Calculated properties

[DFT-PBE] MoTaCN (11-20) (space group #156), 4.4 Å film: E_surf = 2.73 J m⁻²
[DFT-PBE] antifluorite disodium selenide (110), 9.7 Å film: E_surf = 0.33 J m⁻²